Simulation summary

* D022 NbAl3 (I4/mmm), (112) surface: r²SCAN γ_surf 1.82 J/m²